Simulation summary

r2SCAN meta-GGA predicts that diffusion of the pair of substitutional Co and a vacancy on Ni sites along the Σ5 (310)[001] symmetric tilt grain boundary in CsCl-type NiAl (remark: not checked against measurements) has a segregation energy from the same defect in bulk NiAl (negative if bound) of -0.04 eV.